Computed values

Formula	Symmetry	System	Functional	Remark	Result
TiPd2 intermetallic	No. 139	Na on the Ti site, 1 in every 9 substituted	optB88-vdW	-	average DOS within approximately ±0.4 eV of the Fermi level 0.665 states/eV per atom
gold antimonide (AuSb)	No. 62	(100) surface, 12.3 Å thick film	HSE06 hybrid DFT	-	average DOS within approximately ±0.4 eV of the Fermi level 0.377 states/eV per atom
barium niobium molybdenum oxide (Ba2NbMoO6)	No. 225	Ga on the Mo site, 1 in every 4 substituted	r2SCAN+rVV10	-	average DOS within approximately ±0.4 eV of the Fermi level 0.100 states/eV per atom; spin polarisation of the electronic states near the Fermi level 30.36 %; total spin magnetic moment of the cell 8.667 Bohr magnetons; maximum local spin moment 1.643 Bohr magnetons
Sc2RhZn	Fm-3m	neutral Sc-on-Zn antisite, 32-atom cell	r2SCAN meta-GGA	-	average DOS within approximately ±0.4 eV of the Fermi level 0.671 states/eV per atom
In2AlN2P	Pm	-	r2SCAN meta-GGA	-	average DOS within approximately ±0.4 eV of the Fermi level 0.048 states/eV per atom
Y2Pd4GaSn3	C222	Pt substituting for Pd (site 2 of 3), 1 in 12	DFT (PBEsol)	-	average DOS within approximately ±0.4 eV of the Fermi level 0.516 states/eV per atom
titanium gallium arsenide (Ti10Ga3As3)	No. 189	neutral Ti vacancy (next to 3 As, 3 Ga and 2 Ti), 48 atoms per supercell	HSE06 hybrid DFT	-	average DOS within approximately ±0.4 eV of the Fermi level 0.467 states/eV per atom
FeSi-type AlPt	-	Mg on the Al site, 1 in every 16 substituted	HSE06 hybrid DFT	-	average DOS within approximately ±0.4 eV of the Fermi level 0.238 states/eV per atom
niobium molybdenum rhenium selenide (Nb2MoReSe8)	No. 25	-	GFN1-xTB (tight binding)	doubtful: it relaxed to a cell whose proportions differ from the given one's by over 8%	average DOS within approximately ±0.4 eV of the Fermi level 0.642 states/eV per atom
L12 Ni3Pt	-	Fe on the Ni site, 1 in every 24 substituted	HSE06 hybrid DFT	doubtful: the cell isn't fully relaxed	average DOS within approximately ±0.4 eV of the Fermi level 0.377 states/eV per atom; spin polarisation of the electronic states near the Fermi level -55.37 %; total spin magnetic moment of the cell 27.76 Bohr magnetons; maximum local spin moment 3.625 Bohr magnetons
beta1-Ni3Si	-	Ir on the Si site, 1 in every 8 substituted	r2SCAN meta-GGA	-	average DOS within approximately ±0.4 eV of the Fermi level 0.860 states/eV per atom
Ba2PtCuZn6 intermetallic	No. 166	Li on the Zn site, 1 in every 18 substituted	HSE06 hybrid DFT	-	average DOS within approximately ±0.4 eV of the Fermi level 0.446 states/eV per atom
titanium cobalt germanide (TiCoGe)	No. 157	-	DFT-LDA	-	average DOS within approximately ±0.4 eV of the Fermi level 0.865 states/eV per atom; maximum local spin moment 0.002 Bohr magnetons; spin polarisation of the electronic states near the Fermi level 0.72 %
barium niobium arsenide (BaNbAs)	No. 129	neutral Ba vacancy, 24 atoms per supercell	r2SCAN+D3(BJ)	-	average DOS within approximately ±0.4 eV of the Fermi level 0.444 states/eV per atom
MgCuSnS4	Imma	Bi substituting for Mg, 1 in 4	DFT (PBEsol)	-	average DOS within approximately ±0.4 eV of the Fermi level 0.505 states/eV per atom
palladium molybdenum phosphide (PdMoP2)	No. 194	-	MS0	-	average DOS within approximately ±0.4 eV of the Fermi level 0.299 states/eV per atom
titanium silicide (TiSi2)	No. 15	-	r2SCAN+SOC	-	average DOS within approximately ±0.4 eV of the Fermi level 0.263 states/eV per atom
strontium nickel germanide (SrNi2Ge)	No. 194	Ag on the Ni site, 1 in every 16 substituted	HSE12s	-	average DOS within approximately ±0.4 eV of the Fermi level 0.423 states/eV per atom
Ta4W3 intermetallic	No. 166	-	TM	-	average DOS within approximately ±0.4 eV of the Fermi level 0.817 states/eV per atom
La2PdCu3Ge4	P-4m2	neutral Ge vacancy (site 2 of 3), 30-atom cell	HSE06 hybrid DFT	-	average DOS within approximately ±0.4 eV of the Fermi level 0.354 states/eV per atom
strontium palladium aluminum silicide (Sr2Pd3AlSi4)	No. 115	neutral Si on the Pd site (5-fold site), 30 atoms per supercell	HSEsol	-	average DOS within approximately ±0.4 eV of the Fermi level 0.279 states/eV per atom
VIr3	Pm-3m	Fe substituting for Ir, 4.17% Fe	HSE06 hybrid DFT	-	average DOS within approximately ±0.4 eV of the Fermi level 0.346 states/eV per atom
1T-NbSe2	-	-	TM	-	average DOS within approximately ±0.4 eV of the Fermi level 0.540 states/eV per atom
Hf2FeSi2	C2/m	neutral He interstitial, 30-atom cell	r2SCAN+SOC	-	average DOS within approximately ±0.4 eV of the Fermi level 0.488 states/eV per atom
IrLaNSi	No. 129	-	v2-sregTM	-	average DOS within approximately ±0.4 eV of the Fermi level 0.328 states/eV per atom
In5Al intermetallic	No. 69	-	DFT-LDA	-	average DOS within approximately ±0.4 eV of the Fermi level 0.462 states/eV per atom
MgPd2Au5	Pbam	neutral Au-on-Pd antisite, 32-atom cell	r2SCAN meta-GGA	-	average DOS within approximately ±0.4 eV of the Fermi level 0.253 states/eV per atom
AlC3Ta4 MAX phase	-	F on the C site (site 2 of 2), doped with 4.17% fluorine	OFR2	-	average DOS within approximately ±0.4 eV of the Fermi level 0.314 states/eV per atom
RhCoCu2Al6	P3m1	neutral Co-on-Al antisite (next to 6 Al, 4 Cu and 1 Rh), 30-atom cell	DFT-LDA	-	average DOS within approximately ±0.4 eV of the Fermi level 0.477 states/eV per atom; spin polarisation of the electronic states near the Fermi level -12.94 %; total spin magnetic moment of the cell 1.497 Bohr magnetons; maximum local spin moment 1.248 Bohr magnetons
Zr3N2S	P63/mmc	neutral S vacancy, 48-atom cell	DFT-LDA	-	average DOS within approximately ±0.4 eV of the Fermi level 0.365 states/eV per atom
titanium vanadium nitride (TiV3N4)	No. 221	-	r2SCAN meta-GGA	-	average DOS within approximately ±0.4 eV of the Fermi level 0.759 states/eV per atom
TiW2	Fd-3m	-	r2SCAN meta-GGA	-	average DOS within approximately ±0.4 eV of the Fermi level 0.466 states/eV per atom